Computed values

formula & case & theory & remark & result \\
\hline
α-quartz SiO$_{2}$ & defect pair of a substitutional Mg impurity at the Si site and a substitutional F impurity at the O site, charge 0, spin 1/2, about C1 symmetry, nucleus: O with 1 Si at 1.56 Å and 1 Mg at 1.82 Å, 3.16 Å from the atom with the most spin & PBEsol on HSE06 geometries & HSE06, which gave the structure, may spread the hole too far & ¹⁷O A$_{iso}$ -3.15 MHz; ¹⁷O axial hyperfine parameter b with A∥ = a + 2b -18.4 MHz; quadrupolar coupling constant χ of oxygen-17 -1.73 MHz; site spin magnetisation (Voronoi-cell integration) 0.126 electrons \\
baddeleyite-type HfO$_{2}$ & substitutional Co impurity at the Hf site, charge -1, spin 2, about C1 symmetry, nucleus: O with 1 Co at 2.02 Å and 2 Hf at 2.02 to 2.03 Å, 2.02 Å from the atom with the most spin & HSE & - & ¹⁷O A$_{iso}$ -14.8 MHz; ¹⁷O axial hyperfine parameter b with A∥ = a + 2b -5.96 MHz; quadrupolar coupling constant χ of oxygen-17 -2.03 MHz; EFG asymmetry parameter η 0.74; site spin magnetisation (Voronoi-cell integration) 0.147 electrons; l = 0 projected spin population in the atom's PAW sphere 0.008 electrons \\